r²SCAN run on Co₂NdB₂ (I4/mmm), (101) surface plane, B termination above Co finished: outward displacement of the outermost B atoms relative to the slab centre = -0.13 angstrom
r²SCAN+rVV10 run on SnBa₃P₃ (P2₁/c), (010) surface plane, Sn termination above P finished: outward displacement of the outermost Sn atoms relative to the slab centre = -0.54 angstrom
r²SCAN run on GaEr (Cmcm), (110) surface plane, Er termination above Ga finished: outward displacement of the outermost Er atoms relative to the slab centre = -0.31 angstrom
r²SCAN run on Ta₂ZnN₄ (Fd-3m), (110) surface plane, half a layer of N termination above half a layer of Ta, half a layer of N and ZnTaN₂ finished: outward displacement of the outermost N atoms relative to the slab centre = 0.01 angstrom